First-principles data

- Bi2Sb2STe2Se3 [No. 8]: rVV10 (remark: doubtful: it includes the strain energy of another functional's geometry) Bi2Sb2STe5–Bi2Sb2SSe5 mixing energy (C2/m endmembers as reference) -9.795 meV per atom